[DFT (PBEsol)] Ag1 Cu1 O6 Ta2 (space group R32, #155): mean electron effective mass = 0.61 electron masses
[DFT (PBEsol)] Mg1 O2 Zn1 (space group Cm, #8): mean electron effective mass = 0.27 electron masses
[DFT-LDA] B6 N5 Sb1 (space group R32, #155) (remark: doubtful): mean electron effective mass = 0.63 electron masses
[DFT (PBE)] Au1 Br1 I1 K1 (space group R3m, #160), at 1.5 GPa: mean electron effective mass = 0.08 electron masses
[GLLB-SC] Ge1 N8 Si5 (space group I4̄, #82), -2% biaxial strain in the (110) plane: mean electron effective mass = 0.79 electron masses
[DFT (PBEsol)] Ge1 In2 O7 Si1 (space group Cm, #8): mean electron effective mass = 0.30 electron masses
[DFT (PBE)] Ba2 O9 Sr1 Ti3 (space group Pmm2, #25): mean electron effective mass = 0.65 electron masses
[vdW-DF-cx] Sn3MgO4 (space group P4mm): mean electron effective mass = 0.43 electron masses
[WC] lead(II) selenite, two-dimensional (2D) nanosheet: mean electron effective mass = 1.05 electron masses
[DFT-LDA] 1T-hafnium(IV) sulfide (space group P3̄m1, #164), +3% biaxial strain in the (0001) plane: mean electron effective mass = 0.69 electron masses
[DFT (PBE)] Cd3 Hg1 S4 (space group P3m1, #156): mean electron effective mass = 0.08 electron masses
[DFT (PBE)] marcasite-type ruthenium diphosphide (space group Pnnm, #58): mean electron effective mass = 0.66 electron masses
[DFT (PBEsol)] Mg1 S1 Se1 Zn1 (space group P3m1, #156): mean electron effective mass = 0.17 electron masses
[vdW-DF-C09] Ga3 In1 O6 (space group Cm, #8), +3.6% biaxial strain in the (100) plane: mean electron effective mass = 0.17 electron masses
[DFT (PBE)] Hg1 Mg1 Se1 Te1 (space group Pmm2, #25): mean electron effective mass = 0.06 electron masses
[DFT (PBEsol)] Cd2ZnTe3 (space group I-4m2), -2% uniaxial strain along [001]: mean electron effective mass = 0.06 electron masses
[GLLB-SC] Ge1 O6 Si2 (space group C2, #5), -4.5% biaxial strain in the (001) plane: mean electron effective mass = 0.56 electron masses
[DFT (PBE)] LaYAl2O6 (space group R32): mean electron effective mass = 1.34 electron masses
[DFT (r2SCAN)] Al5 As5 Ga1 P1 (space group Cm, #8) (remark: doubtful): mean electron effective mass = 0.33 electron masses
[DFT (PBE)] orthorhombic lead hafnium oxide (space group Pbam, #55), -1% uniaxial strain along [010]: mean electron effective mass = 0.34 electron masses
[DFT (PBEsol)] WCrO6 (space group Cmm2), +3.6% shear strain between [010] and [001]: mean electron effective mass = 0.91 electron masses
[DFT-LDA] Hf2 Mg1 O6 Zn1 (space group Pmc2₁, #26): mean electron effective mass = 0.42 electron masses
[PBE+D3(BJ)] WMo3S8 (space group Imm2), +2% biaxial strain in the (010) plane, other dimensions held: mean electron effective mass = 0.64 electron masses
[DFT (PBE)] Ba1 Ca1 O6 Ti2 (space group P4mm, #99), +2% uniaxial strain along [110], other dimensions held (remark: doubtful): mean electron effective mass = 0.74 electron masses
[AM05] monoclinic zirconium oxide (space group P2₁/c, #14), +2.25% biaxial strain in the (001) plane: mean electron effective mass = 1.74 electron masses
[DFT (PBEsol)] In2TeSe, sheet, +1% biaxial strain in its plane: mean electron effective mass = 0.40 electron masses
[DFT (r2SCAN)] aluminum orthotantalate (space group C2/m, #12) (remark: doubtful): mean electron effective mass = 1.25 electron masses
[DFT (PBEsol)] Mg1 Se3 Zn2 (space group Imm2, #44): mean electron effective mass = 0.12 electron masses
[DFT-LDA] Zr3Si3N8 (space group Pm) (remark: doubtful): mean electron effective mass = 1.02 electron masses
[DFT (PBEsol)] Nb1 O5 Ta1 (space group P1, #1) (remark: doubtful): mean electron effective mass = 2.29 electron masses
[rev-vdW-DF2] manganese diiodide (space group C2/m, #12), +1.6% uniaxial strain along [010], other dimensions held (remark: doubtful): mean electron effective mass = 1.46 electron masses
[DFT (r2SCAN)] hafnium titanate (space group Pc, #7), +1.5% uniaxial strain along [001] (remark: doubtful): mean electron effective mass = 2.62 electron masses